Calculated properties

* rhombohedral Rb6OCl3 (R-3c, #167): r2SCAN+rVV10 average atomic basin volume of rubidium from Bader analysis 31.6 Å^3, average atomic basin volume of oxygen from Bader analysis 19.3 Å^3, average atomic basin volume of chlorine from Bader analysis 40.3 Å^3
* trigonal Nb3WMn8 (P3m1, #156): DFT-r2SCAN energy above hull (E_hull) 31 meV per atom
* tetragonal RhIrPt (I4mm, #107): DFT-r2SCAN EFG tensor eigenvalue V_zz for Pt 0.65 ×10²¹ V/m², asymmetry parameter of the electric field gradient at Pt 0.00
* melt-quenched amorphous arsenic-tellurium (39 at.% As and 61 at.% Te): DFT-r2SCAN static dielectric constant 22.629
* Ho5V2O12 (P-1): r2SCAN+U shifted to the HSE06 gap index of refraction at 589 nm 1.52
* orthorhombic Bi2O2(SeO4) (Ccce, #68), V_{Bi} defect: r2SCAN with HSE06 band edges (remark: further charges may be stable) (2+/+) defect level above the top of the valence band 0.58 eV
* orthorhombic TlAgTe (Pnma, #62), H_{i} defect: DD-RSH-CAM (+/−) defect level above the top of the valence band 0.76 eV, (+/−) defect level below the bottom of the conduction band 0.31 eV
* LaSbSe (P4/nmm): r2SCAN+rVV10 lowest plasmon excitation energy 14.56 eV, luminous transmittance of a 10 nm thick film 53 %, width of the photon-energy range with hyperbolic dispersion 0.67 eV
* rhombohedral Ca3Ni7Cu2 (R-3m, #166): r2SCAN+SOC magnetocrystalline anisotropy coefficient -0.062 MJ/m³, magnetic anisotropy energy (MAE) -0.0095 meV per magnetic atom
* 4H-germanium, holes in the valence band: HSE06+SOC largest ratio of power factor to scattering time at room temperature 3.5 ×10¹⁰ W/(m K² s), largest ratio of power factor to scattering time at 600 K 12 ×10¹⁰ W/(m K² s), largest ratio of power factor to scattering time at 900 K 25 ×10¹⁰ W/(m K² s)
* TiAl3(112) [I4/mmm] on Sr3BiN(100) [Pm-3m]: r2SCAN+rVV10 with HSE06 band edges (remark: this method failed a lab check: a barrier's change between two metals on one substrate) hole injection barrier 0.29 eV
* monoclinic BaPd2SnS4 (C2, #5): r2SCAN shifted to the HSE06 gap α_direct at λ = 589 nm 46 per μm
* orthorhombic CrRh2Ir (Amm2, #38): r2SCAN+SOC magnetocrystalline anisotropy coefficient 1.58 MJ/m³, magnetic anisotropy energy (MAE) 0.53 meV per magnetic atom
* monoclinic Sr2AuP (P21/m, #11): HSE06+SOC S (undoped, 600 K) -466 uV/K, S (undoped, 900 K) -326 uV/K
* triclinic SrZr(PO4)2 (P-1, #2), Sr_{Zr} defect, under the most favorable growth conditions for the defect: r2SCAN with HSE06 band edges (remark: further charges may be stable) defect formation enthalpy with the Fermi energy at midgap 0.94 eV
* Na4Pd3IrO8 (C2/m): DFT-r2SCAN abs(m_spin) on Ir (SOC) 0.18 Bohr magnetons, net spin magnetic moment including spin–orbit interaction 0.42 μB per formula unit
* orthorhombic MgPdPt2O6 (Cmmm, #65), Pd_{Mg} defect, in equilibrium with the host's decomposition products: r2SCAN with HSE06 band edges formation energy (charge +1, Fermi level at VBM) 0.25 eV
* tetragonal Fe4CoSiB2 (I4/mcm, #140): DFT-r2SCAN C* value in CIELAB color space 2
* tetragonal SrNiN (P4/mmm, #123): DFT-r2SCAN E_coh 4.39 eV/atom, mass density 5.19 g/cm³
* cubic Ti3In (Pm-3m, #221): DFT-r2SCAN T_C 435 K, mean-field critical temperature 659 K, Weiss temperature 659 K, bandwidth of the spin-wave dispersion 414 meV, spin-wave stiffness coefficient 149 meV Å², magnetic exchange stiffness (A_ex) 3.7 pJ/m
* ZnBeTe2 (Pmn21), interstitial Be: r2SCAN+rVV10 with HSE06 band edges (2+/+) defect level above the top of the valence band 0.56 eV, (2+/+) defect level below the bottom of the conduction band 2.01 eV, (+/0) defect level above the top of the valence band 0.92 eV, (+/0) defect level below the bottom of the conduction band 1.65 eV, (0/2−) defect level below the bottom of the conduction band 0.33 eV
* Ir2FeGa (I4/mmm), 193Ir Mössbauer spectrum: DFT-r2SCAN quadrupole splitting (QS) at the Ir site 1.04 mm/s, EFG tensor eigenvalue V_zz for Ir 6.71 ×10²¹ V/m², asymmetry parameter of the electric field gradient at Ir 0.00
* cubic HfFeIrAl (F-43m, #216), holes in the valence band: HSE06+SOC maximum PF/τ at 600 K with a Seebeck coefficient of at least 100 μV/K in magnitude 13 ×10¹⁰ W/(m K² s)
* trigonal PdAuIn2 (P-3m1, #164), Au-197 Moessbauer spectrometry: DFT-r2SCAN quadrupole splitting (QS) at the Au site -3.51 mm/s, EFG tensor eigenvalue V_zz for Au -33.1 ×10²¹ V/m², asymmetry parameter of the electric field gradient at Au 0.00
* CaIn2P2 (P63/mmc), S on P's site: DD-RSH-CAM (remark: further charges may be stable) (+/−) defect level above the top of the valence band 0.99 eV, (+/−) defect level below the bottom of the conduction band 0.19 eV
* tetragonal MgZr2Ti (P4/mmm, #123): DFT-r2SCAN lowest plasmon excitation energy 13.93 eV, width of the photon-energy range with hyperbolic dispersion 0.00 eV
* monoclinic indium orthoniobate, vanadium incorporated on the niobium sublattice, under the most favorable growth conditions for the defect: r2SCAN with HSE06 band edges formation energy (charge +4, Fermi level at VBM) -2.49 eV, formation energy (charge +3, Fermi level at VBM) -1.99 eV, formation energy (charge +2, Fermi level at VBM) -1.41 eV, formation energy (charge 0, Fermi level at VBM) 0.51 eV, formation energy (charge -1, Fermi level at VBM) 3.88 eV, formation energy (charge -2, Fermi level at VBM) 7.98 eV
* rhombohedral potassium hexafluoroaurate(V) (KAuF6) (R-3m, #166): DFT-r2SCAN EFG tensor eigenvalue V_zz for Au 0.59 ×10²¹ V/m², asymmetry parameter of the electric field gradient at Au 0.00
* LaCu2Au10 (Fmmm): DFT-r2SCAN EFG tensor eigenvalue V_zz for La 0.35 ×10²¹ V/m², asymmetry parameter of the electric field gradient at La 0.80
* monoclinic Ag2Au3S3 (C2, #5): r2SCAN+rVV10 EFG tensor eigenvalue V_zz for Ag -6.67 ×10²¹ V/m²
* tetragonal BaAuSn2Ge (I4mm, #107): DFT-r2SCAN EFG tensor eigenvalue V_zz for Au -5.70 ×10²¹ V/m², asymmetry parameter of the electric field gradient at Au 0.00
* monoclinic SnV4O12 (C2, #5): DFT-r2SCAN u_rms(O) along a at 298 K 0.138 angstrom, rms vibrational amplitude of O in the b direction at 298 K 0.150 angstrom, rms vibrational amplitude of oxygen in the c direction at 298 K 0.132 angstrom